DFT results

Ba4Fe4O9F2 (C2) by DFT (r2SCAN) → computed VBM–CBM gap 1.98 eV
TcCdI2Cl4 (No. 2) by r²SCAN+rVV10 → decomposition energy ΔE_d (compound minus competing phases) 72 meV atom⁻¹
Ni3MnH2 (No. 123) by DFT (r2SCAN) → volumetric mass density 7.84 g cm⁻³, decomposition energy ΔE_d (compound minus competing phases) 25 meV atom⁻¹, cohesive energy (E_coh) 3.75 eV/atom, DOS at the Fermi level 0.28 per eV per atom
SnAgSc (No. 186) by DFT (r2SCAN) → net spin moment 0.00 μ_B/atom